| formula | space group | method | ΔHf [eV/atom] |
|---|---|---|---|
| Hf6Si2BC | C2/m | PBEsol | -0.7 |